Computed values

We ran r2SCAN on Al9Ni2Y3 (space group Immm) and found that its shear elastic modulus is 67.7 GPa, its Young's modulus (Y) is 163 GPa, its Poisson ratio is 0.20, its calculated density is 4.14 g/cc, its bulk modulus of elasticity is 91.4 GPa and its universal anisotropy index (5G_V/G_R + K_V/K_R − 6) is 0.16.
We ran r2SCAN on CuIn4IrSc2 (space group Amm2) and found that its shear elastic modulus is 38.4 GPa, its Young's modulus (Y) is 102 GPa, its Poisson ratio is 0.33, its calculated density is 8.37 g/cc, its bulk modulus of elasticity is 100 GPa and its universal anisotropy index (5G_V/G_R + K_V/K_R − 6) is 2.1.
When AuPd6Pt (space group C2/m) is calculated with r2SCAN, the shear elastic modulus is 53.9 GPa, the Young's modulus (Y) is 148 GPa, the Poisson ratio is 0.37, the calculated density is 14 g/cc, the bulk modulus of elasticity is 189 GPa and the universal anisotropy index (5G_V/G_R + K_V/K_R − 6) is 0.79.
We ran r2SCAN on CaSi2SrZn2 (space group P-3m1) and found that its shear elastic modulus is 46.2 GPa, its Young's modulus (Y) is 109 GPa, its Poisson ratio is 0.18, its calculated density is 3.89 g/cc, its bulk modulus of elasticity is 54.8 GPa and its universal anisotropy index (5G_V/G_R + K_V/K_R − 6) is 0.65.
We ran r2SCAN on PtRhSn4 (space group P4/mmm) and found that its shear elastic modulus is 36.7 GPa, its Young's modulus (Y) is 99.1 GPa, its Poisson ratio is 0.35, its calculated density is 9.78 g/cc, its bulk modulus of elasticity is 110 GPa and its universal anisotropy index (5G_V/G_R + K_V/K_R − 6) is 0.01.
When CrFeRh2 (space group Pmmm) is calculated with r2SCAN, the shear elastic modulus is 116 GPa, the Young's modulus (Y) is 293 GPa, the Poisson ratio is 0.26, the calculated density is 9.83 g/cc, the bulk modulus of elasticity is 203 GPa and the universal anisotropy index (5G_V/G_R + K_V/K_R − 6) is 0.88.
We ran r2SCAN on CuO2SeSr2 (space group P4/mmm) and found that its shear elastic modulus is 44.7 GPa, its Young's modulus (Y) is 113 GPa, its Poisson ratio is 0.27, its calculated density is 5.46 g/cc, its bulk modulus of elasticity is 77.0 GPa and its universal anisotropy index (5G_V/G_R + K_V/K_R − 6) is 1.1.
We ran r2SCAN on HoAuPb (space group F-43m) and found that its shear elastic modulus is 40.2 GPa, its Young's modulus (Y) is 104 GPa, its Poisson ratio is 0.29, its calculated density is 12.3 g/cc, its bulk modulus of elasticity is 83.1 GPa and its universal anisotropy index (5G_V/G_R + K_V/K_R − 6) is 0.12.